Computed values

When a neutral Pd-on-Cr antisite defect (PdCr) in Cu2Pd9Cr (P4/mmm) (48-atom simulation cell) is calculated with BEEF-vdW (remark: not the ground state), the density of states within about 0.4 eV of the Fermi level is 1.108 states/eV per atom, the spin polarisation near the Fermi level is 17.75 % and the largest spin moment on one atom is 2.945 μB. We ran LDA on a neutral Cu-on-Ag antisite in AuAgCu2 (Pmmm) (32-atom cell) and found that its density of states within about 0.4 eV of the Fermi level is 0.272 states/eV per atom. We ran HSE06 on a neutral B vacancy in Mg2Pt6B (Fm-3m) (36-atom cell) and found that its density of states within about 0.4 eV of the Fermi level is 0.507 states/eV per atom. When InSc4N3 (P63/mmc) is calculated with PBEsol, the density of states within about 0.4 eV of the Fermi level is 0.265 states/eV per atom. When NbWS3Te (Pm) is calculated with optB86b-vdW, the density of states within about 0.4 eV of the Fermi level is 0.494 states/eV per atom. When Mo substituting for Fe (site 2 of 5) in MnFe5PdNi3 (P4mm) (10% Mo) is calculated with PBEsol (remark: doubtful), the density of states within about 0.4 eV of the Fermi level is 0.959 states/eV per atom, the spin polarisation near the Fermi level is -16.81 %, the net spin moment of the cell is 19.89 μB and the largest spin moment on one atom is 2.725 μB. We ran r²SCAN on a neutral Sn-on-Se antisite defect (SnSe) in SnLaSe (I4/mmm) (30-atom simulation cell) and found that its density of states within about 0.4 eV of the Fermi level is 0.319 states/eV per atom. When a neutral Hf monovacancy (VHf) in Hf3ScN4 (Pm-3m) (32-atom simulation cell) is calculated with HSE06, the density of states within about 0.4 eV of the Fermi level is 0.191 states/eV per atom. We ran r²SCAN on Mn2ZrLiSe6 (P-3m1) and found that its density of states within about 0.4 eV of the Fermi level is 0.302 states/eV per atom, its spin polarisation near the Fermi level is 91.07 % and its largest spin moment on one atom is 3.779 μB. When AlPtNi (Pnma) is calculated with PBEsol, the density of states within about 0.4 eV of the Fermi level is 0.513 states/eV per atom, the highest zone-centre vibration of the computed cell is 342.7 cm⁻¹ and the energy of mixing from Pt2Al and Ni2Al in the Pnma structure is -21.61 meV/atom. We ran r²SCAN+SOC on Mg10NiRh7Bi2 (I4/mmm) (far pair) and found that its density of states within about 0.4 eV of the Fermi level is 0.462 states/eV per atom. When a Pb substitutional on In (PbIn) in In2La6NF (Fm-3m) (1 in every 8 substituted) is calculated with MS-PBEl, the density of states within about 0.4 eV of the Fermi level is 0.725 states/eV per atom. When an O substitutional on F (OF) in barium hexafluororhodate(IV) (R-3m) (1 in every 18 substituted) is calculated with r²SCAN (remark: doubtful: the cells may differ in a second way, such as a distortion that only some of them made, so their differences needn't come from the stated change), the density of states within about 0.4 eV of the Fermi level is 0.216 states/eV per atom and the spin polarisation near the Fermi level is -78.36 %. When ZnNb4Si (P4/mcc) is calculated with HSE12, the density of states within about 0.4 eV of the Fermi level is 0.480 states/eV per atom. We ran PBEsol on a Sn substitutional on P (Sn_P) in orthorhombic PVO4 (Cmcm) (1 in every 6 substituted) (remark: not the ground state) and found that its density of states within about 0.4 eV of the Fermi level is 0.421 states/eV per atom, its spin polarisation near the Fermi level is 99.24 %, its net spin moment of the cell is 11 μB and its largest spin moment on one atom is 1.571 μB. When Sn6Te3Se2 (C2/m) is calculated with MS0, the density of states within about 0.4 eV of the Fermi level is 0.366 states/eV per atom.